Simulation summary

Q: What does r2SCAN meta-GGA give for Sc6AlAs2 [P-62m]?
A: The normalized volume derivative of the magnetic moment, (V/M)(dM/dV) is 0.20 and the bulk modulus under hydrostatic loading is 79.3 GPa.

Q: What does r2SCAN meta-GGA give for Cu7P [Fm-3m]?
A: The DOS(EF) is 0.26 per eV per atom.

Task: estimate the r2SCAN+rVV10 result for KAg2Zn2Cl7 [R32].
Answer: in-plane (ab) hole effective mass 1.5 mₑ

Task: estimate the r2SCAN meta-GGA result for PuRhAsH [P4/nmm].
Answer: 6d-projected electron count per Pu site in the occupied bands 2.3, 5f-projected electron count per Pu site in the occupied bands 5.4, barycentre of the filled part of the Pu 5f band referenced to the Fermi energy -0.97 eV, 4d-projected electron count per Rh site in the occupied bands 8.2, barycentre of the filled part of the Rh 4d band referenced to the Fermi energy -3.14 eV and 4s-projected electron count per As site in the occupied bands 1.4

Task: estimate the r2SCAN meta-GGA result for Ca6Ag3Zn [P2_1/m].
Answer: DOS(EF) 0.67 per eV per atom

Task: estimate the r2SCAN meta-GGA result for Eu2Pt3Si5 [Ibam].
Answer: imaginary dielectric function ε2 (interband only) at 3 eV 12 and imaginary dielectric function ε2 (interband only) at 5 eV 9.0

Q: What does r2SCAN+U shifted to the HSE06 gap give for Li4Ni2OF7 [Cm]?
A: The energy at which direct absorption first reaches 1 per micrometre is 3.16 eV, the theoretical onset energy in excess of the band gap Eg is 0.20 eV, the energy at which direct absorption first reaches 10 per micrometre is 3.58 eV, the α_dir(589 nm) is 0.00 per μm and the η_max of an ideal 0.5 μm thick solar cell (direct transitions only) is 3.4 %.

Q: What does r2SCAN meta-GGA give for Ca2InS4 [P-1]?
A: The ΔE_hull is 69 meV/atom, the atomization energy per atom is 4.24 eV/atom and the crystallographic density Dx is 3.24 g/cm3.